Calculated properties

With HSE06 (relaxed in HSE06), we obtain for an interstitial O2 molecule in a-GaZnO with Ga:Zn = 1:2 (at a site beside a void where it rests at charge 0 as a triplet O2 molecule, with O bonded to no metal, and O bonded to no metal, Fermi level at the conduction band minimum, against O2 gas) (remark: a learned potential made the glass; not checked against measurements, and a related check on crystals missed; without dispersion; one site in one model; includes a lasting rearrangement of the glass) a formation energy (charge -2) of -1.20 eV.

Calculations on an O vacancy near the interface of SiO2 on Si3N4 (1.4 Å into the amorphous SiO2 from interface 2, at a site bonded to 2 Si, Fermi level at the VBM of amorphous Si3N4, against O2 molecules) with HISS (remark: one site in one model; the defect moves or rebonds away from this site; not checked against measurements) yield a formation energy (charge 0) of 6.11 eV.

Calculations on CH3C(C)O(ads) on Ir(111) with rev-vdW-DF2 (remark: this method missed its lab check) yield a formation energy (against CH4(g), H2O(g) and H2(g)) of 2.83 eV.

Calculations on Ti(CH3CH(CH3)OH)(CH3CH(CH3)O)3(NH) adsorbed on N/Ti-terminated TiN(100) with r2SCAN+rVV10//rev-vdW-DF2 (remark: the same calculation in rev-vdW-DF2 missed its lab check) yield a formation energy (against Ti(s), CH4(g), H2O(g), NH3(g) and H2(g)) of 1.05 eV.

Calculations on CH3NC adsorbed on Si/Ti-terminated C54-TiSi2(131) (axes a < b < c) with RPBE//rev-vdW-DF2 (remark: the same calculation in rev-vdW-DF2 missed its lab check) yield a formation energy (against CH4(g), NH3(g) and H2(g)) of 2.89 eV.

With r2SCAN+rVV10//rev-vdW-DF2, we obtain for CHCC adsorbate on RuAl(100), Al-terminated (remark: the same calculation in rev-vdW-DF2 missed its lab check) a formation energy (against CH4(g) and H2(g)) of 5.52 eV.

Calculations on cyclic CH(O)CHCHCHCH adsorbed on the Cu(111) surface with optB88-vdW//rev-vdW-DF2 (remark: the same calculation in rev-vdW-DF2 missed its lab check) yield a formation energy (against H2O(g), CH4(g) and H2(g)) of 6.44 eV.

With HSE06 (relaxed in HSE06), we obtain for F interstitial in low-density amorphous InGaZnO4 (5.53 g/cm³) (at a site where it rests at charge -1 as a fluoride ion, with F bonded to Zn at 2.01 Å, In at 2.06 Å, Fermi level at the conduction band minimum, against ½F2) (remark: a learned potential made the glass; not checked against measurements; one site in one model) a formation energy (charge -1) of -3.87 eV.